DFT results

Formula  Symmetry  Theory  Number of interstitial electrons per formula unit
ZrY5  Cm  r²SCAN  0.15
BiIn2Ba5  I4/mcm  r²SCAN  0.09